DFT results

## PdHfSi (space group P21/m)
DFT (r2SCAN) results
electrons per atom (filled shells, Hf 5d): 3.1
band centre from the Fermi level (filled shells, Hf 5d): -2.93 eV
electrons per atom (filled shells, Pd 4d): 9.2
band centre from the Fermi level (filled shells, Pd 4d): -4.37 eV
electrons per atom (filled shells, Si 3p): 3.1
band centre from the Fermi level (filled shells, Si 3p): -3.80 eV

## Cs3CmSb2O6 (space group P-3m1)
DFT (r2SCAN) results
electrons per atom (filled shells, Cs 5p): 5.9
band centre from the valence band top (filled shells, Cs 5p): -7.79 eV
electrons per atom (filled shells, Cm 6d): 1.3
band centre from the valence band top (filled shells, Cm 6d): -3.33 eV
electrons per atom (filled shells, Cm 5f): 7.1
band centre from the valence band top (filled shells, Cm 5f): -1.14 eV

## ZrLi2GeS4 (space group P2/m)
DFT (r2SCAN) results
electrons per atom (filled shells, Zr 4d): 2.6
electrons per atom (filled shells, Ge 4s): 1.9
band centre from the valence band top (filled shells, Ge 4s): -6.50 eV
electrons per atom (filled shells, Ge 4p): 1.8
electrons per atom (filled shells, S 3p): 4.8
band centre from the valence band top (filled shells, S 3p): -3.49 eV

## Cu2Bi2CaSr2O8 (space group Ccc2)
r²SCAN+U+rVV10 results
electrons per atom (filled shells, O 2p): 5.2
band centre from the valence band top (filled shells, O 2p): -3.54 eV

## YBi2MnO6 (space group P1)
r²SCAN+U results
electrons per atom (filled shells, Y 4d): 1.2
band centre from the valence band top (filled shells, Y 4d): -3.42 eV
electrons per atom (filled shells, Bi 6s): 1.7
band centre from the valence band top (filled shells, Bi 6s): -8.60 eV
electrons per atom (filled shells, Bi 6p): 1.4
band centre from the valence band top (filled shells, Bi 6p): -3.68 eV

## NaLiMnCO7P (space group P21)
r²SCAN+U results
electrons per atom (filled shells, Mn 3d): 4.9
band centre from the valence band top (filled shells, Mn 3d): -3.73 eV
electrons per atom (filled shells, C 2p): 1.4
band centre from the valence band top (filled shells, C 2p): -6.36 eV
electrons per atom (filled shells, P 3p): 1.0
band centre from the valence band top (filled shells, P 3p): -5.94 eV

## Zn11AuCa (space group C2/m)
DFT (r2SCAN) results
electrons per atom (filled shells, Au 5d): 9.8
band centre from the Fermi level (filled shells, Au 5d): -5.49 eV
electrons per atom (filled shells, Zn 3d): 10
band centre from the Fermi level (filled shells, Zn 3d): -7.72 eV

## Sc4GeAsSe2 (space group P2/m)
DFT (r2SCAN) results
electrons per atom (filled shells, Sc 3d): 1.8
band centre from the Fermi level (filled shells, Sc 3d): -3.01 eV
electrons per atom (filled shells, Ge 4s): 1.4
band centre from the Fermi level (filled shells, Ge 4s): -8.74 eV
electrons per atom (filled shells, Ge 4p): 3.4
band centre from the Fermi level (filled shells, Ge 4p): -2.17 eV